Computed values

According to DFT-r2SCAN, Mo substituting for Fe in FeCo7 [Fm-3m] (1 in 4) has a lattice parameter a of 7.072 angstrom, a ⟨dNN⟩ (dopant site, 12-fold coordination) of 2.532 angstrom and a relative change in mean atomic volume of 1.014 %. At the DFT-r2SCAN level, Cl substituting for N (next to 3 Mo and 3 Ru) in Mo2CrRuN4 [P-3m1] (1 in 16) shows a ΔE_sub of 0.49 eV. At the DFT-PBEsol level, a neutral Se vacancy (next to 1 V and 2 W) in a sheet of WMoVSe6 (27-atom cell) (remark: doubtful) shows a work function Φ of 5.18 eV. According to DFT-PBEsol, trigonal magnesium hexafluorotitanate [P-31c, trigonal] has a theoretical largest energy gap near the Fermi level of 4.804 eV and a theoretical energy gap between occupied and unoccupied states of 4.804 eV. At the DFT-r2SCAN level, the hexagonal SrZn2(10-11) surface [P6/mmm, hexagonal] (film 14.2 angstroms in thickness) shows an average nearest-neighbor distance of 2.799 angstrom, a distance between the top and bottom atomic planes of the slab of 11.92 angstrom and a shortest interatomic distance d_min of 2.533 angstrom. At the DFT-PBEsol level, rhombohedral Y2Rh3Au [R-3m, rhombohedral] shows an electronic DOS in a window of about ±0.4 eV centered on the Fermi energy of 0.782 states/eV per atom. According to mTASK, tetragonal Ta3W [P4/mmm, tetragonal] has an electronic DOS in a window of about ±0.4 eV centered on the Fermi energy of 0.975 states/eV per atom. According to DFT-r2SCAN, V3Cr3W2 [R-3m] has a ΔHf of 0.07 eV per atom. According to r2SCAN+SOC, the (111) surface of Ti3In [Pm-3m] (4.7 Å film) has an E_surf of 1.74 J/m2. At the DFT-HSE06 level, Sb at the P position (Sb_P) (site 3 of 4) in rhombohedral AlB3P4 [R3m, rhombohedral] (site fraction 1/16) shows a ΔE_sub of 2.68 eV. According to r2SCAN+rVV10, Fe at the In position (Fe_In) in rhombohedral indium(III) oxide (site fraction 1/16) has a net spin magnetic moment per cell of 5 μ_B and a highest spin moment of any atom of 4.038 μ_B. According to r2SCAN+D3(BJ), Cu2HfSSe2 [C2/m] has a theoretical Eg^dir of 0.944 eV. According to DFT-PBEsol, cubic ThIrBi [F-43m, cubic] (remark: without LO-TO splitting) has a top zone-centre optical mode of 130 cm⁻¹. At the WC level, Pb at the In position (Pb_In) in orthorhombic InSn2Br5 [Fmmm, orthorhombic] (site fraction 1/4) (remark: doubtful: the moment doesn't fit the electron count, so bands are partly filled on this k-mesh) shows a net spin magnetic moment per cell of 0.521 μ_B and a highest spin moment of any atom of 0.107 μ_B. According to DFT-r2SCAN, the hexagonal Hf2ZnC(10-10) surface [P63/mmc, hexagonal] (film 14.0 angstroms in thickness) has an electronic DOS in a window of about ±0.2 eV centered on the Fermi energy of 0.568 states/eV per atom. At the DFT (LDA) level, the monoclinic ScInAl2N4(010) surface [C2/m, monoclinic] (film 7.6 angstroms in thickness) (remark: doubtful: it includes the strain energy of another functional's geometry) shows an E_surf of 2.67 J/m2. At the WC level, tetragonal BaFe2Se4 [I4/m, tetragonal] (remark: not the ground state; doubtful) shows an electronic DOS in a window of about ±0.2 eV centered on the Fermi energy of 0.845 states/eV per atom. At the vdW-DF-cx level, Ta at the vanadium position (Ta_V) (next to 8 Mo and 6 V) in orthorhombic VMo [Pmmn, orthorhombic] (25% Ta substitution) shows an electronic DOS in a window of about ±0.4 eV centered on the Fermi energy of 0.843 states/eV per atom. According to DFT-HSE06, cubic Ni2As [Fm-3m, cubic] has a theoretical band gap Eg of 0.00 eV. According to HLE17, In substituting for Al (site 1 of 3) in Pt2NiAl3 [R3m] (1 in 12) has an electronic DOS in a window of about ±0.4 eV centered on the Fermi energy of 0.462 states/eV per atom. According to MACE-MPA-0 (machine-learned potential), rhombohedral NaLuO2 [R-3m, rhombohedral] has a V/N of 13.3 Å³/atom. According to DD-r2SCANH, N at the S position (N_S) (next to 1 Cd and 3 Mg) in monoclinic Mg2Cd3S3Se2 [Cm, monoclinic] (site fraction 1/9) has a theoretical energy gap between occupied and unoccupied states of 0.000 eV. According to DFT-PBEsol, a neutral missing Cs atom (V_Cs) in orthorhombic CsKZnSn [Ama2, orthorhombic] (vs. pure elements, 32 atoms/cell) has an E_form of 1.02 eV. According to mTASK, S substituting for Se (site 1 of 4) in MgCd3Se4 [P3m1] (1 in 16) has a theoretical largest energy gap near the Fermi level of 2.693 eV and a theoretical energy gap between occupied and unoccupied states of 2.693 eV. According to DFT-r2SCAN, a neutral Ag-on-In antisite (Ag_In) in tetragonal Ag9In2Ga [P4/mmm, tetragonal] (24 atoms/cell) has an average outward breathing displacement of the defect's nearest neighbours of -0.018 angstrom and a maximum change in position of a host atom of 0.029 angstrom. According to HSEsol, the tetragonal In4GaP5(100) surface [I-4m2, tetragonal] (film 8.2 angstroms in thickness) (remark: doubtful: it includes the strain energy of another functional's geometry) has an E_surf of 0.76 J/m2. According to vdW-DF-cx, the tetragonal Ca3AgIn2(110) surface [P4/mmm, tetragonal] (film 13.1 angstroms in thickness) has a theoretical band gap Eg of 0.00 eV. According to DFT-r2SCAN, Fe at the Co position (Fe_Co) (site 1 of 5) in tetragonal Mn3Co5Ni2 [P4mm, tetragonal] (20% Fe substitution) (remark: not the ground state; doubtful) has a degree of spin polarisation around EF of -45.56 % and a net spin magnetic moment per cell of 21.38 μ_B. At the DFT-r2SCAN level, the tetragonal K2SCl4Br2(101) surface [I4/m, tetragonal] (film 22.7 angstroms in thickness) shows an E_surf of 0.09 J/m2. According to PET-OMat-S (machine-learned potential), Cr substituting for Fe in Cu3FeSe4 [P-43m] (1 in 4) has a ΔE_sub of -1.04 eV. According to optPBE-vdW, Hf at the Ti position (Hf_Ti) (14-fold site) in rhombohedral Ti3Co4Zn [R-3m, rhombohedral] (site fraction 1/12) has an electronic DOS in a window of about ±0.4 eV centered on the Fermi energy of 0.733 states/eV per atom, a degree of spin polarisation around EF of 26.48 %, a net spin magnetic moment per cell of 7.619 μ_B and a highest spin moment of any atom of 0.714 μ_B. According to DFT-PBEsol, Sb at the Bi position (Sb_Bi) in rhombohedral In3Bi3Se8 [R-3m, rhombohedral] (site fraction 1/6) has an electronic DOS in a window of about ±0.4 eV centered on the Fermi energy of 0.248 states/eV per atom.